Computed values

Mn$_{2}$Rh$_{3}$Ge (manganese rhodium germanide) (P$\bar{3}$m1, No. 164), at 3 GPa / PBEsol+DMFT / largest lasting moment of a d shell in the paramagnet: 3.857 μB / largest instantaneous moment of a d shell: 3.971 μB
Ag8Cu (C2/m), +1.5% biaxial strain in the (100) plane / r2SCAN / density of states within about 0.2 eV of the Fermi level: 0.246 states/eV per atom / energy relative to the unstrained cell: 3.364 meV/atom / mean in-plane stress, positive in tension: 2.308 GPa
In5AlP5Sb (Pmm2), -2% uniaxial strain along [100] / PBEsol / energy relative to the unstrained cell: 2.883 meV/atom / uniaxial stress, positive in tension: -1.784 GPa
MoVTe$_{4}$ (molybdenum vanadium telluride) (P$\bar{3}$m1, No. 164), +2% (0001) biaxial strain, out-of-plane dimension fixed / HSE06 / largest spin moment on one atom: 1.506 μB
LuBiO4 (P21/c), +0.5% uniaxial strain along [001] / PET-MAD-S 1.6 (machine-learned potential) / volume: 13.1 Å³/atom
Mg$_{4}$Te$_{2}$I$_{3}$Br (Cm, No. 8) / optB86b-vdW (remark: doubtful) / electron effective mass: 0.34 m_e
Sr2Ca2Si3GeN4 (Pm) / MS-B86bl (remark: doubtful: it includes the strain energy of another functional's geometry) / formation energy: -0.57 eV/atom
Au$_{5}$NiSb (gold nickel antimonide) (P4/mmm, No. 123), fixed Au$_{5}$NiAs cell / LAK / density of states within about 0.2 eV of the Fermi level: 0.446 states/eV per atom